Within HSE06, IrRh2Al4 (space group Cmmm) is found to have a mean density of states in a window of roughly ±0.2 eV centred on EF of 0.291 states/eV per atom. BaFeCoP2 (space group I-4m2) was studied in LDA, where its mean density of states in a window of roughly ±0.2 eV centred on EF equals 0.458 states/eV per atom. Within r2SCAN, MoNi4 (space group I4/m) is found to have a mean density of states in a window of roughly ±0.2 eV centred on EF of 0.983 states/eV per atom. NiAuIn (space group Imma) (uniaxially strained by +1% along [010]) was studied in r2SCAN, where its mean density of states in a window of roughly ±0.2 eV centred on EF equals 0.431 states/eV per atom, its energy relative to the unstrained structure equals 0.398 meV per atom and its longitudinal stress in uniaxial tension (+) or compression (−) equals 0.765 GPa. Within r2SCAN, Ca2BiSb2 (space group Immm) is found to have a mean density of states in a window of roughly ±0.2 eV centred on EF of 0.395 states/eV per atom. TiHfSb (space group I4/mmm) (on the lattice of TiTaSb) was studied in PBEsol, where its mean density of states in a window of roughly ±0.2 eV centred on EF equals 0.972 states/eV per atom. In4AlAs3Sb2 (space group R3m) (+0.75% (0001) biaxial strain) was studied in HSE06, where its mean density of states in a window of roughly ±0.2 eV centred on EF equals 0.022 states/eV per atom, its energy relative to the unstrained structure equals 1.142 meV per atom and its mean biaxial stress (tension positive) equals 0.810 GPa. Within PBEsol, NbCo5 (space group F-43m) (at p = 6 GPa) is found to have a mean density of states in a window of roughly ±0.2 eV centred on EF of 1.603 states/eV per atom, a spin polarization around the Fermi energy of -66.78 % and a largest local magnetic moment (spin contribution) of 1.548 Bohr magnetons. Mg2Sc2Pt3 (space group R-3m) was studied in HSE12, where its mean density of states in a window of roughly ±0.2 eV centred on EF equals 0.440 states/eV per atom. Sc4As3S (space group Cmmm) (+1% biaxial strain in the (001) plane) was studied in HISS, where its mean density of states in a window of roughly ±0.2 eV centred on EF equals 0.200 states/eV per atom, its energy relative to the unstrained structure equals 2.561 meV per atom and its mean biaxial stress (tension positive) equals 2.044 GPa. Hf2Pt2ZnHg (space group C2/m) (+1.6% biaxial strain in the (001) plane, other dimensions held) was studied in HSE06, where its mean density of states in a window of roughly ±0.2 eV centred on EF equals 0.249 states/eV per atom, its energy relative to the unstrained structure equals 10.24 meV per atom and its mean biaxial stress (tension positive) equals 5.437 GPa. TlGe2Sb (space group I-42d) was studied in PBEsol, where its mean density of states in a window of roughly ±0.2 eV centred on EF equals 0.118 states/eV per atom, its Voigt–Reuss–Hill shear modulus equals 20.54 GPa, its E_VRH equals 53.29 GPa, its C11 equals 62.09 GPa, its C12 equals 34.87 GPa and its C13 equals 34.51 GPa. Within r2SCAN+D3(BJ), niobium monoxide (space group Pm-3m) is found to have a mean density of states in a window of roughly ±0.2 eV centred on EF of 0.337 states/eV per atom. YbCo2 (space group Fd-3m) was studied in PBEsol (remark: doubtful), where its mean density of states in a window of roughly ±0.2 eV centred on EF equals 1.844 states/eV per atom and its spin polarization around the Fermi energy equals -77.54 %. Al2B2N2SbAs (space group Cm) was studied in vdW-DF-cx, where its mean density of states in a window of roughly ±0.2 eV centred on EF equals 0.043 states/eV per atom. Within HISS, Lu2Ir3Ga (space group R-3m) is found to have a mean density of states in a window of roughly ±0.2 eV centred on EF of 0.400 states/eV per atom.